Computed values

According to SCAN+rVV10, ordered InSb0.75As0.25 [Pm-3m, #221] (remark: doubtful: the cell and its end members may not have kept one structure) has a ΔE_mix vs. Fm-3m InAs and Fm-3m InSb of 30.78 meV atom⁻¹.